At the a mean-field microkinetic model on r²SCAN+rVV10//rev-vdW-DF2 (worse than guessing on published processes) level, thermal ALD of PtSi on Si-terminated PtSi(011) (axes b < a < c) from PtCl2(CO)2, then SiH2I2 (doses: 10 Pa for 2 s then 100 Pa for 10 s, with 5 s purges) (remark: this model missed its lab check; growth from the precursor alone may be false; the model has no sink for the precursor's carbon, so any that stays limits growth; some by-products' volatility is assumed; saturation is unsure, as dense layers rebuild the surface; no growth of PtSi, with solid C favoured; that may be false, as this functional puts deposition too far uphill) shows a net Pt growth per cycle (100 °C) of 0.00 atoms/nm², a net Si growth per cycle (100 °C) of 0.00 atoms/nm², a net Pt growth per cycle (200 °C) of 0.00 atoms/nm² and a net Si growth per cycle (200 °C) of 0.00 atoms/nm².